Computed values

r2SCAN with a full core hole predicts that an O atom (neighbours Zn at 1.86 Å (which has 4 O), Zn at 1.91 Å (4 O), In at 2.11 Å (5 O)) in low-density amorphous InGaZnO4 (5.24 g/cm³) (defect-free quenched configuration #3, spectral broadening 1 eV, measured ZnO peak used as the energy calibration standard) (remark: not checked against measurements; a learned potential made the glass) has an O K-edge XAS peak cross-section (1st of 2 peaks) of 0.90 Mb and a X-ray absorption cross-section σ at the 2nd of 2 O K-edge peaks of 0.96 Mb.